First-principles data

At the PBEsol level, ordered In$_{0.8}$Al$_{0.2}$As$_{0.4}$Sb$_{0.6}$ (No. 8) shows a unit cell dimension a of 14.68 angstrom, a lattice parameter b of 4.452 angstrom, a unit-cell edge length c of 10.87 angstrom, a density of 5.390 g cm⁻³, an average nearest-neighbor distance of 2.630 angstrom and a β angle of the conventional unit cell of 119.7 deg.